Calculated properties

α2-GaTi3 was studied in rev-vdW-DF2 (remark: doubtful: it includes the strain energy of another functional's geometry), where its formation enthalpy equals -0.34 eV/atom.
Within DFT-r2SCAN, Sc2YLaO6 (Cm) is found to have an electron effective mass of 1.37 mₑ.
Within DFT-r2SCAN, Ti2Ta3C5 (C2/m) (-0.75% uniaxial strain along [010]) is found to have a unit-cell parameter a of 9.882 Å, a unit-cell edge length b of 4.390 Å, a c-axis lattice parameter of 6.987 Å, a mass density of 10.82 g/cm^3, an average distance from each atom to its closest neighbor of 2.187 Å and a minimum distance from Ta to its nearest neighbors of 2.193 Å.
Within SCAN, Ag4Ni3 (I4/mmm) (on the lattice of Ni3Cu4) is found to have a net spin moment of 0.14 μB per atom.
WSSe (P-3m1) (-2% biaxial strain in the (0001) plane) was studied in GFN1-xTB (tight binding), where its cell volume per atom equals 17.3 Å3/atom.
Within rVV10, Ge2VBiS5 (P3m1) (at 3 GPa) is found to have a calculated VBM–CBM gap of 0.00 eV.
Within EAM (force field), FePtCo (P3m1) is found to have a cell volume per atom of 12.3 Å3/atom.
CsYF4 (R-3m) was studied in PET-MAD-S 1.6+D3(BJ) (machine-learned potential), where its frequency of the lowest Γ-point optical mode (negative values denote imaginary frequencies) equals 63.23 cm^-1.
Within PET-OMat-S (machine-learned potential), Ga8P5As2Sb (R3m) is found to have a cell volume per atom of 22.6 Å3/atom.
Ti2S3Se (P3m1) (on the lattice of Mo2S3Se) was studied in DFT (LDA), where its near-Fermi-level density of states (DOS, window half-width ≈ 0.2 eV) equals 0.408 states/eV per atom.
SrPbZr2O6 (Pmm2) (+1.5% uniaxial strain along [010], other dimensions held) was studied in SevenNet-l3i5 (machine-learned potential), where its strain energy per atom equals 2.420 meV per atom and its tension-positive uniaxial stress equals 3.358 GPa.
Within DFT-r2SCAN, Al3PAs2 (P3m1) (+1.2% biaxial strain in the (0001) plane) is found to have a cell volume per atom of 22.5 Å3/atom.